We ran HSE06-D3(BJ)//r2SCAN+rVV10 with a CCSD(T) cluster correction on the reaction O-In(NMe2)2* + NH3 → O-In(NH2)(NMe2)* + HNMe2 (co-reactant's ligand exchange; following O-H* + In(NMe2)3 → O-In(NMe2)2* + HNMe2; the grafted In is bonded to one O and one OH of the surface) on α-cristobalite SiO$_2$(101) at a hydroxyl coverage of 4.9 nm⁻² (one OH per silanol Si) (lateral cell size 1.63 nm²) (remark: r2SCAN+rVV10 missed its lab check on barriers; a barrierless path may exist; a higher saddle may lie on the way; a lower path may exist; the saddle covers only a later part of the step; the saddle covers only part of the step; the starting surface has a lower form) and found that its reverse barrier height measured from the adsorbed product state is 0.16 eV.